Calculated properties

NbN on nitride planes Al·Al·Al·Al·Al·Al on GaN at −0.45% strain, In in channel plane 4; GGA-PBEsol (remark: planes in order from the GaN); mean barrier height 1.65 eV; least buckling of a nitride plane 0.57 Å; depth of the electron gas 7.77 Å
hexagonal PdCeP (space group P6$_3$/mmc, no. 194); r2SCAN+rVV10; magnetic moment 0.0 μB per atom
Au(100)|MgO|MgO|NiO at +0.5% strain; PBE; work function 4.64 eV; ordering energy 131 meV; film's stress 2.86 N/m; work of separation 0.476 J/m²
H$_2$O/LiF(001) (Na site, ε = +2%); PBE-D3; distance from the site 2.43 Å; shift of the vacuum level -0.15 eV
orthorhombic Co$_2$Y$_3$ (space group Pnnm, no. 58); r2SCAN+rVV10; formation energy 0.0 eV per atom
orthorhombic Na$_2$BH$_6$N (space group Pmma, no. 51); r²SCAN; density 1.27 g/cm³; energy above competing phases 31 meV/atom; cohesive energy 3.10 eV/atom
rhombohedral Bi$_4$Sn$_2$TeSe (space group R3m, no. 160); r2SCAN+rVV10; volume 33 Å³ per atom
CsBePO4 (space group P63mc); r²SCAN; formation energy -2.6 eV per atom